Simulation summary

With r2SCAN+rVV10 with HSE06 band edges, we obtain for Ba2CaAl2As4 (C2/m) (remark: only lower bounds) a p-type pinning level above the valence band edge of -0.76 eV and an n-type doping limit (E_CBM − E_F) of -0.58 eV.

With r2SCAN+rVV10 with HSE06 band edges, we obtain for sulvanite Cu3NbTe4 a p-type pinning level above the valence band edge of -0.18 eV and an n-type doping limit (E_CBM − E_F) of 0.01 eV.

With r2SCAN+rVV10 with HSE06 band edges, we obtain for Cd3Se2S (Cc, #9) a p-type pinning level above the valence band edge of -0.14 eV and an n-type doping limit (E_CBM − E_F) of -0.90 eV.

Calculations on Sr3B2S6 (C2/c) with r2SCAN with HSE06 band edges (remark: only lower bounds) yield a p-type pinning level above the valence band edge of -0.24 eV and an n-type doping limit (E_CBM − E_F) of 1.12 eV.

With r2SCAN+rVV10 with HSE06 band edges, we obtain for CsPrS2 (R-3m, #166) a p-type pinning level above the valence band edge of 0.10 eV and an n-type doping limit (E_CBM − E_F) of -0.86 eV.

Calculations on Sr3BN3 (P4/mmm) with r2SCAN with HSE06 band edges yield a p-type pinning level above the valence band edge of 0.28 eV and an n-type doping limit (E_CBM − E_F) of -0.58 eV.

With r2SCAN+rVV10 with HSE06 band edges, we obtain for K3AlAs2 (P-1) a p-type pinning level above the valence band edge of -0.22 eV and an n-type doping limit (E_CBM − E_F) of -0.05 eV.

With r2SCAN with HSE06 band edges, we obtain for strontium nitride fluoride (Fd-3m, #227) a p-type pinning level above the valence band edge of 0.90 eV and an n-type doping limit (E_CBM − E_F) of 0.58 eV.

Calculations on MgZn7O8 (P3m1, #156) with r2SCAN with HSE06 band edges yield a p-type pinning level above the valence band edge of 0.13 eV and an n-type doping limit (E_CBM − E_F) of -1.64 eV.

With r2SCAN with HSE06 band edges, we obtain for calcium peroxide (C2/c, #15) (remark: only lower bounds) a p-type pinning level above the valence band edge of -0.60 eV and an n-type doping limit (E_CBM − E_F) of 2.66 eV.

Calculations on zircon-type erbium orthophosphate with r2SCAN with HSE06 band edges yield a p-type pinning level above the valence band edge of 0.68 eV and an n-type doping limit (E_CBM − E_F) of 1.98 eV.

Calculations on GaAl3As4 (P-43m, #215) with r2SCAN with HSE06 band edges yield a p-type pinning level above the valence band edge of -0.38 eV and an n-type doping limit (E_CBM − E_F) of -0.44 eV.